Simulation summary

Calculations on Ta3I7 (Cmce) with rev-vdW-DF2 yield a d$_{min}$(I-Ta) of 2.804 Å and a nearest-neighbor Ta-Ta distance of 2.824 Å. Calculations on a Zn atom (neighbours O at 1.93, 1.93, 2.03 and 2.10 Å; nearest metal Ga at 2.74 Å; 2.23 Å from the defect) at an O vacancy (charge +1; the missing O was bonded to 2 In, 1 Ga and 1 Zn; nearest metals In at 1.9 Å, Zn at 2.2 Å, In at 2.4 Å, Ga at 2.6 Å and Ga at 3.7 Å) in non-crystalline In–Ga–Zn oxide with [In]:[Ga]:[Zn] = 2:3:1 with LAK on r2SCAN geometries (remark: not checked against measurements; a learned potential made the glass; it may ionize in a larger cell; the isotropic part lacks core polarization; this form is never the stable one in HSE06) yield a ⁶⁷Zn isotropic hyperfine parameter A$_{iso}$ of 19.4 MHz, a smallest-magnitude ⁶⁷Zn A-tensor principal component of 16.4 MHz, a ⁶⁷Zn HFC tensor principal value of intermediate magnitude of 18.4 MHz and a largest-magnitude principal component of the zinc-67 hyperfine interaction of 23.5 MHz. Calculations on gallium on the silicon site adjacent to phosphorus on the silicon site (Ga$_\text{Si}$–P$_\text{Si}$) in α-quartz SiO$_2$ (P3$_2$21, no. 154) (charge -1, spin 1/2, about C1 symmetry, nucleus: O with 1 P at 1.60 Å and 1 Si at 1.61 Å, 1.6 Å from the atom with the most spin) with HSE (remark: this charge is never the stable one) yield an isotropic ¹⁷O hyperfine constant A$_{iso}$ of -26.8 MHz, an axial component of the ¹⁷O hyperfine tensor, (A∥ − A$_{iso}$)/2 of -4.12 MHz, a ¹⁷O quadrupolar coupling constant C$_Q$ of -7.58 MHz, a quadrupolar asymmetry parameter η$_Q$ of 0.27, a site spin magnetisation (Voronoi-cell integration) of 0.026 electrons and a s contribution to the site's PAW-sphere spin magnetisation of 0.003 electrons. Calculations on the reaction HCl(g) → HCl(surface, split or whole) on hydroxylated m-HfO$_2$(-111) with singly coordinated and bridging OH at 2.3 and 2.3 per nm² respectively, after HCl adsorption of 4.6 per nm² (1.31 nm² surface cell) with r2SCAN+rVV10 (remark: not checked against measurements) yield an avg. reaction energy, zero to current coverage of -1.64 eV and a mean ΔE$_{rxn}$ from 3.1 nm⁻² up to this coverage of -1.36 eV. With B2GP-PLYP-D3(BJ)//ωB97X-D3(BJ), we obtain for the gas-phase dissociative electron attachment e⁻ + GeMe(NMe2) → Ge(NMe2)⁻ + CH3 (remark: not checked against measurements; a ground state's spin is unsure) a 0 K thermochemical threshold energy of 2.40 eV. With HSE06 on r2SCAN+rVV10 geometries, we obtain for Gd-doped layered hexagonal Al$_{0.83}$Sc$_{0.17}$N (4.17% of cation sites, layers held flat) (0 GPa, Al$_{38}$Sc$_8$Gd$_2$N$_{48}$ quasirandom supercell, single configuration) (remark: this method missed its lab check; 4f levels left out) a calculated E$_{gap}$ (counting any defect levels) of 3.31 eV. With HISS, we obtain for Mn on Ga's site in β-Ga2O3 (C2/m) (on the Ga site with 6 O neighbours at a mean 2.00 Å, net spin 4 μB at charge 0 and 5 μB at charge -1) (remark: this method missed its lab check) a charge-state transition level (0/−1) referenced to the VBM of 3.77 eV and a charge-state transition level (0/−1) under the CBM of 1.62 eV. With PBEsol + defect scattering theory, we obtain for tungsten on the silicon site (W$_\text{Si}$) in CoSi$_2$ (Fm-3m, no. 225) (remark: not checked against measurements) a specific residual resistivity (dilute limit) of 12.8 μΩ cm per at.%. Calculations on Zr6PtSb2 (P-62m) (r2SCAN structure) with r²SCAN yield an average Fermi velocity of 3.81 ×10⁵ m/s. With r2SCAN-D4//ωB97X-D3(BJ), we obtain for the gas-phase dissociation InCl2I → InClI + Cl (remark: not checked against measurements) a D_0 of 3.57 eV. With optB88-vdW//rev-vdW-DF2, we obtain for the reaction Ru(dmbd)* + O* → Ru(CH3C(CH)C(CH2)CH3)* + OH* on Ru(10-15) (dmbd: 2,3-dimethylbutadiene) (remark: this method puts whole depositions too far uphill) a surface reaction energy ΔE, each adsorbate in its own cell of 0.27 eV. With r²SCAN, we obtain for Mo on Ir's site in Ir (Fm-3m) a QTAIM atomic charge q(Mo) of 1.23 e, a magnetic moment on the Mo atom of 0.0 Bohr magnetons, a defect relaxation volume of 0.9 Å^3 and a d$_{min}$(Mo-Ir) of 2.70 Å. Calculations on the gas-phase reaction e + TeBr(NH$_2$) → Te(NH$_2$) + Br⁺ + 2e with PBE0-D3(BJ)//ωB97X-D3(BJ) (remark: not checked against measurements) yield a 0 K thermochemical threshold energy of 14.08 eV. With GGA-PBEsol, we obtain for Al at the coincidence interface of Cu(111) with Ru(0001) (one solute atom per 0.72 nm², matched at 13:12 surface cells, rotated by 16.1°, Ru strained by -2.7% and -2.7%) (remark: not checked against measurements; an idealized interface, with no sites tried inside the Ru) a segregation energy at the most stable site, relative to a substitutional site in bulk Cu (negative = favorable segregation) of -0.34 eV. Calculations on HF* on Si-terminated t-WSi$_2$(112) with rev-vdW-DF2 yield a d(F–H) in the adsorbate of 0.95 Å. With scalar-relativistic r2SCAN, we obtain for the Na + Al system (two neutral atoms in free space) (lowest electronic state found, classical scattering, repulsive part of the potential, Al projectile on a stationary Na target, lab-frame energy) (remark: not checked against measurements) a nuclear stopping cross-section S$_n$(E) at E = 217 eV of 250 eV Å², a nuclear stopping cross-section S$_n$(E) at E = 652 eV of 424 eV Å², a nuclear stopping cross-section S$_n$(E) at E = 2174 eV of 571 eV Å² and a nuclear stopping cross-section S$_n$(E) at E = 6521 eV of 682 eV Å². Calculations on the reaction Al(CH3CH(CH2)CH3)2(acac)* → Al(CH3CH(CH2)CH3)(acac)* + CH3CH(CH2)CH3* on Al/Rh-terminated RhAl(110) (acac: acetylacetonate) with optB88-vdW//rev-vdW-DF2 (remark: this method puts whole depositions too far uphill) yield a surface reaction energy ΔE, each adsorbate in its own cell of -0.42 eV. With r²SCAN, we obtain for an O atom (bonded to 1 In, 1 Ga and 1 Zn; 3.72 Å from the defect) at an O vacancy (charge 0; the missing O was bonded to 1 Ga and 2 Zn; nearest metals Ga at 1.6 Å, Zn at 1.7 Å, Zn at 2.1 Å, Zn at 2.9 Å and Ga at 3.0 Å) in low-density amorphous InGaZnO$_4$ (5.24 g/cm³) (remark: not checked against measurements; a learned potential made the glass; includes a lasting rearrangement of the glass; with the core hole its sign may differ) an O 1s BE shift (initial state only) vs. mean O BE of the defect-free film of 0.21 eV and a ΔE$_B$(O 1s, initial state) with respect to the same site in the defect-free cell of 0.30 eV. Calculations on bis(ethylcyclopentadienyl)ruthenium adsorbed on a full inhibitor layer of HCOOH (bound by HCOOH → CHO2* + ½ H2; 5.6 per nm²), less one molecule per cell, on clean (100) surface of TiN (cell footprint 1.78 nm², gas pressure set to 10 Pa) with transition-state theory on rev-vdW-DF2//r2SCAN+rVV10 (remark: not checked against measurements; with estimated vibrations) yield a log10 of the equilibrium site occupancy (fraction of sites) by the intact molecule at 250 °C, neglecting reactions of -7.8. Calculations on cadmium-doped HfO$_2$, antipolar orthorhombic phase (Pbca), 6.25% of cation sites doped, 3.12% of oxygen sites vacant as compensation (0 GPa, Hf$_{30}$Cd$_2$O$_{62}$ quasirandom supercell, single configuration) with r²SCAN (remark: not checked against measurements) yield a minimum pseudocubic lattice parameter of 5.002 Å, an intermediate axis length of the pseudocubic unit cell of 5.098 Å and a length of the longest pseudocubic cell edge of 5.241 Å. Calculations on the reaction O-H* + Ru(EtCp)2 → O-Ru(EtCp)* + EtCpH (Ru(EtCp)2 = bis(ethylcyclopentadienyl)ruthenium) at a full inhibitor layer of (dimethylamino)trimethylsilane (bound by SiMe3(NMe2) + H* → SiC3H9* + C2H7N; 3.9 per nm²), less one molecule per cell, on amorphous Ta2O5 with 4.7 OH per nm² (1.27 nm² cell) with r2SCAN+rVV10 (remark: not checked against measurements; crowded by its periodic images; one patch of a glass that a learned potential made; the slab has a lower form) yield an activation barrier relative to the adsorbed state of 2.56 eV. With r²SCAN, we obtain for an O atom (bonded to 3 In and 1 Ga; 3.27 Å from the defect) at interstitial H (charge -1; as H on metal; nearest metals In at 1.9 Å, In at 1.9 Å, Ga at 2.7 Å, Zn at 3.0 Å and Zn at 3.0 Å) in amorphous In-Ga-Zn oxide (In:Ga:Zn = 3:1:1) (remark: not checked against measurements; a learned potential made the glass; usually not the lowest form at this charge; includes a lasting rearrangement of the glass; without the cell's charged background, about 0.2 eV higher per unit of positive charge; with the core hole its sign may differ) an O 1s BE shift (initial state only) vs. mean O BE of the defect-free film of 0.31 eV and a ΔE$_B$(O 1s, initial state) with respect to the same site in the defect-free cell of -0.03 eV. With LAK, we obtain for KBi2 (Fd-3m) (r2SCAN structure) (remark: without dispersion, so weakly bound layers or chains may lie too far apart) an average Fermi velocity of 12.9 ×10⁵ m/s. Calculations on an O atom (bonded to 1 In, 1 Ga and 1 Zn at 1.84 to 2.20 Å) in amorphous In-Ga-Zn oxide (In:Ga:Zn = 2:2:1) (defect-free, quenched sample 7) with r²SCAN (remark: such values missed their lab check; a learned potential made the glass) yield a nuclear quadrupole coupling constant C_Q of ¹⁷O of -3.26 MHz and a η$_Q$ of 0.78.